Simulation summary

compound  symmetry  functional  theoretical energy gap [eV]
trigonal TiNbC  P3m1  r2SCAN meta-GGA  0.00
triclinic NaFe2O4  P-1  r²SCAN+U+rVV10  1.01